DFT results

Q: What does HSE06 give for TiS (titanium monosulphide) (space group #187) (under 8 GPa)?
A: The density of states N(E) averaged over approximately EF ± 0.2 eV is 0.095 states/eV per atom.

Q: What does r2SCAN give for Mg3Pd4Al (space group #139)?
A: The density of states N(E) averaged over approximately EF ± 0.2 eV is 0.369 states/eV per atom.

Q: What does r2SCAN give for CaCuBi (space group F-43m)?
A: The E_f is -0.6 eV atom⁻¹.

Task: estimate the LDA result for Mg2Y6N (space group #225) (-2.4% biaxial strain parallel to (001), zero out-of-plane strain).
Answer: density of states N(E) averaged over approximately EF ± 0.2 eV 1.206 states/eV per atom

Q: What does HSE06+D3 give for InSbSe3 (space group #36)?
A: The volume per atom is 27 Å^3/atom.

Q: What does SevenNet-l3i5 (machine-learned potential) give for B4NP2As (space group Pmm2) (remark: doubtful: it relaxed to a cell whose proportions differ from the given one's by over 8%)?
A: The frequency of the lowest Γ-point optical mode (negative values denote imaginary frequencies) is -588.4 cm-1.

Q: What does WC give for MnCo7 (space group #225) (under 9 GPa)?
A: The magnetization M is 1.2 Bohr magnetons per atom.

Task: estimate the HSE06 result for Gd6GeTe3Se2 (space group #12) (remark: not the ground state).
Answer: volume per atom 28 Å^3/atom

Task: estimate the r2SCAN result for Si3Ge4 (space group #12) (under 1 GPa) (remark: doubtful).
Answer: electron effective mass 0.27 m0

Q: What does r2SCAN give for Y2Cr2CSi2 (space group #12)?
A: The volume per atom is 16 Å^3/atom.

Q: What does PBEsol give for CuAlF4 (space group #215) (under 4 GPa) (remark: without LO-TO splitting)?
A: The highest-frequency Γ mode without LO–TO splitting is 783 cm-1.

Q: What does PBEsol give for Ga5AlB2N8 (space group P3m1)?
A: The directionally averaged hole effective mass (harmonic mean) is 0.645 m0.

Q: What does r2SCAN give for Ta4CoW5 (space group #123)?
A: The magnetization M is 0.2 Bohr magnetons per atom.

Task: estimate the HSE06 result for Y4SnSbS2 (space group #10) (-2.4% biaxial strain parallel to (010), zero out-of-plane strain).
Answer: density of states N(E) averaged over approximately EF ± 0.2 eV 0.261 states/eV per atom, energy relative to the unstrained structure 16.29 meV per atom and mean in-plane normal stress in the tension-positive convention -4.555 GPa

Q: What does r2SCAN give for TaRh3Co3Al (space group Amm2) (+1.5% shear strain between [001] and [010])?
A: The average nearest-neighbor distance is 2.551 Å, the shortest center-to-vertex distance in the Al coordination polyhedron is 2.549 Å and the longest center-to-vertex distance in the Al coordination polyhedron is 2.759 Å.

Task: estimate the r2SCAN result for V3Mo4 (space group #139).
Answer: density of states N(E) averaged over approximately EF ± 0.2 eV 0.594 states/eV per atom

Q: What does PBEsol give for Ti2CrN (space group P63/mmc)?
A: The E_f is -0.8 eV atom⁻¹.

Task: estimate the PBEsol result for Ba3Al2O6 (space group #139).
Answer: volume per atom 15 Å^3/atom

Q: What does HSE06+D3(BJ) give for C6F4Br2 (space group #14) (lattice parameters set to C6F4I2 values) (remark: doubtful)?
A: The directionally averaged hole effective mass (harmonic mean) is 2.956 m0.

Task: estimate the HSE06+D3 result for Xe (xenon) (space group #225) (under 4 GPa).
Answer: unit cell dimension a 5.561 Å, D_calc 5.071 g/cm3, average nearest-neighbor distance 3.932 Å, shortest center-to-vertex distance in the Xe coordination polyhedron 3.932 Å, longest center-to-vertex distance in the Xe coordination polyhedron 3.932 Å and volumetric strain -40.59 %
Measurements on Xe (fcc, Fm-3m) at ambient pressure find a = 6.35 Å (below -111.76 C). Measurements on Xe (solid, Fm-3m) at ambient pressure find a density of 3.78 g/cm³ (solid, cryogenic).

Task: estimate the PBEsol+DMFT result for Mn3Pt12Cu (space group P4/mmm).
Answer: max. long-lived d moment (PM state) 3.954 μB and largest instantaneous d-shell magnetic moment 4.062 μB

Task: estimate the rVV10 result for Pt3Ni4Cu (space group #139).
Answer: B0 195 GPa

Q: What does PET-OMat-S (machine-learned potential) give for MgWSe4 (space group #13)?
A: The E_f is -0.4 eV atom⁻¹.

Q: What does HSE06 give for MgSiO3 (magnesium metasilicate) (space group #61) (+3% shear deformation between [010] and [001])?
A: The theoretical minimum direct band gap is 6.680 eV.
Measurements on unstrained MgSiO3 (enstatite, Pbca) find a band gap of 8.8 eV (300 K, normal-incidence specular reflectance).